First-principles data

Mg3PdPt2In3 in P-62m / r2SCAN meta-GGA / electric field gradient Vzz at Pt 7.76 ×10²¹ V/m² / Pt quadrupolar asymmetry parameter ηQ 0.00
Y3IrAl3Ge2 in P-62m / r2SCAN meta-GGA / electric field gradient Vzz at Ir 0.85 ×10²¹ V/m² / Ir quadrupolar asymmetry parameter ηQ 0.00 / size of the Ir NMR quadrupolar coupling CQ 16.8 MHz / highest ν_NQR(Ir) 8.40 MHz
Fe2Pt6B in Fm-3m / r2SCAN meta-GGA / electric field gradient Vzz at Pt -8.40 ×10²¹ V/m² / Pt quadrupolar asymmetry parameter ηQ 0.14
YPdPt4Al2 in I4/mmm / r2SCAN meta-GGA / electric field gradient Vzz at Pt 8.23 ×10²¹ V/m² / Pt quadrupolar asymmetry parameter ηQ 0.82
Zr3CoAu in C2/m / r2SCAN meta-GGA / electric field gradient Vzz at Au 4.82 ×10²¹ V/m² / Au quadrupolar asymmetry parameter ηQ 0.61
Ca2MgAuN in P4/mmm / r2SCAN meta-GGA / electric field gradient Vzz at Au 8.75 ×10²¹ V/m² / Au quadrupolar asymmetry parameter ηQ 0.00 / size of the Au NMR quadrupolar coupling CQ 116 MHz / highest ν_NQR(Au) 57.9 MHz
AgHg2AsO4 in Pbam / r2SCAN meta-GGA / electric field gradient Vzz at Hg -30.7 ×10²¹ V/m² / Hg quadrupolar asymmetry parameter ηQ 0.03 / size of the Hg NMR quadrupolar coupling CQ 287 MHz / highest ν_NQR(Hg) 143 MHz
Zr2Ir3Ga in P63/mmc / r2SCAN meta-GGA / electric field gradient Vzz at Ir -21.9 ×10²¹ V/m² / Ir quadrupolar asymmetry parameter ηQ 0.40
BaAuGa2Ge in I-4m2 / r2SCAN meta-GGA / electric field gradient Vzz at Au -13.4 ×10²¹ V/m² / Au quadrupolar asymmetry parameter ηQ 0.00
PtCu2 in I41/amd / r2SCAN meta-GGA / electric field gradient Vzz at Pt 4.49 ×10²¹ V/m² / Pt quadrupolar asymmetry parameter ηQ 0.35
Pt2RhGa in P4/mmm / r2SCAN meta-GGA / electric field gradient Vzz at Pt -11.1 ×10²¹ V/m² / Pt quadrupolar asymmetry parameter ηQ 0.21
Ca2Pt2Ag in Immm / r2SCAN meta-GGA / electric field gradient Vzz at Pt 29.8 ×10²¹ V/m² / Pt quadrupolar asymmetry parameter ηQ 0.98
La2PtZn2 in C2/m / r2SCAN meta-GGA / electric field gradient Vzz at Pt 32.1 ×10²¹ V/m² / Pt quadrupolar asymmetry parameter ηQ 0.73
Mg3Ni2IrIn3 in P-62m / r2SCAN meta-GGA / electric field gradient Vzz at Ir 4.68 ×10²¹ V/m² / Ir quadrupolar asymmetry parameter ηQ 0.00 / size of the Ir NMR quadrupolar coupling CQ 92.4 MHz / highest ν_NQR(Ir) 46.2 MHz
Ba8AuBi5 in I-4 / r²SCAN+rVV10 / electric field gradient Vzz at Au -1.45 ×10²¹ V/m² / Au quadrupolar asymmetry parameter ηQ 0.00 / size of the Au NMR quadrupolar coupling CQ 19.2 MHz / highest ν_NQR(Au) 9.61 MHz
CsNaHg2Br6 in R-3 / r²SCAN+rVV10 / electric field gradient Vzz at Hg 0.77 ×10²¹ V/m² / Hg quadrupolar asymmetry parameter ηQ 0.00 / size of the Hg NMR quadrupolar coupling CQ 7.19 MHz / highest ν_NQR(Hg) 3.59 MHz
LaIrF7 in P21/c / r2SCAN meta-GGA / electric field gradient Vzz at Ir -43.6 ×10²¹ V/m² / Ir quadrupolar asymmetry parameter ηQ 0.04
RhPt in C2/m / r2SCAN meta-GGA / electric field gradient Vzz at Pt 1.13 ×10²¹ V/m² / Pt quadrupolar asymmetry parameter ηQ 0.01
RbAgAu2S2 in C2/m / r²SCAN+rVV10 / electric field gradient Vzz at Au -48.3 ×10²¹ V/m² / Au quadrupolar asymmetry parameter ηQ 0.14 / size of the Au NMR quadrupolar coupling CQ 638 MHz / highest ν_NQR(Au) 320 MHz
BiPdIrO6 in P42nm / r2SCAN meta-GGA / electric field gradient Vzz at Ir 22.5 ×10²¹ V/m² / Ir quadrupolar asymmetry parameter ηQ 0.83
LaPtSnSi in P21/m / r2SCAN meta-GGA / electric field gradient Vzz at Pt 6.47 ×10²¹ V/m² / Pt quadrupolar asymmetry parameter ηQ 0.20
SrYAuTe3 in P21/m / r²SCAN+rVV10 / electric field gradient Vzz at Au 7.23 ×10²¹ V/m² / Au quadrupolar asymmetry parameter ηQ 0.62 / size of the Au NMR quadrupolar coupling CQ 95.6 MHz / highest ν_NQR(Au) 50.8 MHz
La4Pt3 in R-3c / r2SCAN meta-GGA / electric field gradient Vzz at Pt 24.8 ×10²¹ V/m² / Pt quadrupolar asymmetry parameter ηQ 0.35
Ba2AuGa3Ge4 in P-4m2 / r2SCAN meta-GGA / electric field gradient Vzz at Au -5.78 ×10²¹ V/m² / Au quadrupolar asymmetry parameter ηQ 0.00
YScPt2 in P4/mmm / r2SCAN meta-GGA / electric field gradient Vzz at Pt -3.16 ×10²¹ V/m² / Pt quadrupolar asymmetry parameter ηQ 0.00
FePd3Pt2 in Cmmm / r2SCAN meta-GGA / electric field gradient Vzz at Pt 2.07 ×10²¹ V/m² / Pt quadrupolar asymmetry parameter ηQ 0.76
La7Pt3 in P63mc / r2SCAN meta-GGA / electric field gradient Vzz at Pt 26.2 ×10²¹ V/m² / Pt quadrupolar asymmetry parameter ηQ 0.72
PtGe4 in P4/nbm / r2SCAN meta-GGA / electric field gradient Vzz at Pt 8.70 ×10²¹ V/m² / Pt quadrupolar asymmetry parameter ηQ 0.00
Mg2IrSi2 in C2/m / r2SCAN meta-GGA / electric field gradient Vzz at Ir -18.8 ×10²¹ V/m² / Ir quadrupolar asymmetry parameter ηQ 0.07 / size of the Ir NMR quadrupolar coupling CQ 372 MHz / highest ν_NQR(Ir) 186 MHz
Cs2HgOH in P21/m / r²SCAN+rVV10 / electric field gradient Vzz at Hg -19.1 ×10²¹ V/m² / Hg quadrupolar asymmetry parameter ηQ 0.34 / size of the Hg NMR quadrupolar coupling CQ 179 MHz / highest ν_NQR(Hg) 91.3 MHz
Hf2Pt9Sn in P4/mmm / r2SCAN meta-GGA / electric field gradient Vzz at Hf -0.44 ×10²¹ V/m² / Hf quadrupolar asymmetry parameter ηQ 0.00 / size of the Hf NMR quadrupolar coupling CQ 35.7 MHz / highest ν_NQR(Hf) 7.64 MHz
MgPtAu2 in P4/mmm / r2SCAN meta-GGA / electric field gradient Vzz at Au 15.4 ×10²¹ V/m² / Au quadrupolar asymmetry parameter ηQ 0.70 / size of the Au NMR quadrupolar coupling CQ 204 MHz / highest ν_NQR(Au) 110 MHz